Simulation summary

## ZnNi2Fe(110) slab (Fm-3m, no. 225)
r2SCAN results
surface energy: 1.83 J/m2

## FeMnCuO4(103) slab (P4_122, no. 91)
r2SCAN results
remark: may be polar
surface energy: 1.18 J/m2

## iron orthosilicate(101) slab (Fddd, no. 70)
r2SCAN results
remark: perhaps lowered by a distortion
surface energy: 0.31 J/m2

## SnGeS2(101) slab (P2_1, no. 4)
r2SCAN results
surface energy: 0.28 J/m2